We ran DD-r2SCANH with spin-orbit coupling on orthorhombic AuRbO2 [Cmcm, no. 63] and found that its calculated bandgap is 4.8 eV. When trigonal Zr3Te4I4 [P3m1, no. 156] is calculated with r2SCAN+D4, the calculated bandgap is 0.9 eV. We ran DFT (PBE) on LiFeF3 [P-1] and found that its calculated bandgap is 0.8 eV. When triclinic TlRbBr3 [P-1, no. 2] is calculated with r2SCAN+rVV10, the calculated bandgap is 2.1 eV. We ran HSE06 hybrid DFT on hexagonal Si (elemental silicon) [P6222, no. 180] and found that its calculated bandgap is 0.2 eV. Experimentally, Si (diamond, Fd-3m) has a band gap of 1.14 eV (298 K). When monoclinic Al3GaP4 [P21, no. 4] is calculated with r2SCANh, the calculated bandgap is 2.6 eV. We ran HSE06 hybrid DFT on Li5NS [P-6m2] and found that its calculated bandgap is 2.4 eV. When orthorhombic BeBa2As2 [Ibam, no. 72] is calculated with HSE06 hybrid DFT, the calculated bandgap is 1.1 eV. When alpha-sodium cobalt oxide (no spin) is calculated with r2SCAN meta-GGA, the calculated bandgap is 1.8 eV. We ran r2SCAN meta-GGA on LuHfNbO6 [Cc] and found that its calculated bandgap is 3.6 eV. We ran HSEsol on rhombohedral Cu3Cs3Sb2 [R-3m, no. 166] and found that its calculated bandgap is 1.9 eV. When cubic IrPSe [P213, no. 198] is calculated with HSE06 hybrid DFT, the calculated bandgap is 2.2 eV.